First-principles data

Q: What does r²SCAN give for a two-dimensional structure of ZrTi3Se8?
A: The electron affinity is 5.45 eV.

Q: What does WC give for CaCuO2 (space group Cmmm)?
A: The density of states within about 0.4 eV of the Fermi level is 0.332 states/eV per atom.

Task: estimate the r2SCAN+D3(BJ) result for the point defect F_O in tetragonal CsK4CuO2Se (space group P4/mmm, #123) (1 in 8).
Answer: substitution energy -0.37 eV

Task: estimate the HISS result for a rhombohedral MgLa2HfO6(11-20) slab (space group R-3, #148) (5.7 Å film).
Answer: calculated smallest direct gap 5.654 eV

Task: estimate the r²SCAN result for the point defect Hf_La in tetragonal La2Cu3Ga4Al (space group P-4m2, #115) (1 in 8).
Answer: lattice constant a 4.186 Å, lattice constant c 10.44 Å, mean distance from the doped site to its 16 nearest neighbours 3.199 Å and change in volume per atom -2.297 %

Q: What does HISS give for the (10-10) surface of hexagonal K2UF6 (potassium hexafluorouranate(IV)) (space group P-62m, #189) (11.3 Å film)?
A: The net magnetic moment is 0.22 μB per atom.

Q: What does LDA give for the point defect As_Cu in tetragonal SrCuO2 (1 in 8)?
A: The density of states within about 0.4 eV of the Fermi level is 0.208 states/eV per atom.

Task: estimate the r2SCAN+D3(BJ) result for monoclinic AsPTe3 (space group C2/m, #12) (remark: doubtful: the cell and its end members may not have kept one structure).
Answer: energy of mixing from As2Te3 and P2Te3 in the R-3m structure 6.582 meV/atom

Task: estimate the r2SCAN+rVV10 result for the point defect Lu_Y (site 2 of 2) in rhombohedral SrY4Se5 (space group R-3m, #166) (6.25% Lu).
Answer: density of states within about 0.4 eV of the Fermi level 0.398 states/eV per atom

Q: What does rVV10 give for the point defect P_Te (site 2 of 4) in trigonal WMo2Se2Te4 (space group P3m1, #156) (1 in 28)?
A: The net spin moment of the cell is 1 μB and the largest spin moment on one atom is 0.199 μB.

Q: What does evGW0@PBEsol give for a two-dimensional structure of orthorhombic ScSCl (space group Pmmn, #59) (1 layer)?
A: The calculated band gap is 4.73 eV.

Q: What does r2SCAN+rVV10+SOC give for orthorhombic Cs2Pd3S4 (space group Fmmm, #69) (remark: doubtful: it includes the strain energy of another functional's geometry)?
A: The formation energy is -0.95 eV per atom.

Q: What does GGA-PBEsol give for MgNbCo2 (space group P4/mmm)?
A: The bulk modulus is 125 GPa.

Q: What does r²SCAN give for Sc substituting for Ta in Ta2SnO6 (space group C2/c) (1 in 8)?
A: The lattice constant a is 17.15 Å, the lattice constant b is 4.857 Å, the lattice constant c is 5.642 Å, the mean distance from the doped site to its 6 nearest neighbours is 2.147 Å and the change in volume per atom is 0.334 %.

Task: estimate the LDA result for a sheet of Hf2SeTe3 (space group Pm) (2 layers).
Answer: density of states within about 0.2 eV of the Fermi level 0.179 states/eV per atom

Q: What does HSE06 give for the point defect Hg_Au in triclinic Au2Cu13 (space group P-1, #2) (1 in 4)?
A: The density of states within about 0.4 eV of the Fermi level is 0.234 states/eV per atom.